Computed values

1. ZrSnSe4 in Cmc21: rev-vdW-DF2 magnetic moment per atom 0.00 μ_B/atom
2. K3DySc2O6 in C2/m: DFT-HSE06 (remark: 4f moments left out) magnetic moment per atom 0.00 μ_B/atom
3. Mg2Ni2Ta2O9 in No. 165: r2SCANh magnetic moment per atom 0.00 μ_B/atom
4. Mg2VO3 in No. 164: r2SCAN+U magnetic moment per atom 0.00 μ_B/atom
5. Mo3GaSi5 in No. 3: DFT-r2SCAN magnetic moment per atom 0.00 μ_B/atom
6. scandium aluminate (ScAlO3) in No. 33: DFT-r2SCAN magnetic moment per atom 0.00 μ_B/atom
7. In6AlAs7 in No. 8: r2SCAN+rVV10 magnetic moment per atom 0.00 μ_B/atom
8. CaLaAg3 in No. 63: DFT-r2SCAN magnetic moment per atom 0.00 μ_B/atom
9. Hf2TiN3 in No. 164: DFT-r2SCAN magnetic moment per atom 0.00 μ_B/atom
10. CsBa7Zr8O24 in No. 221: DFT-r2SCAN magnetic moment per atom 0.00 μ_B/atom
11. smithsonite (zinc carbonate): r2SCAN+rVV10 magnetic moment per atom 0.00 μ_B/atom
12. Cs17Pr18AgS36 in P3m1: HSEsol (remark: 4f moments left out) magnetic moment per atom 0.00 μ_B/atom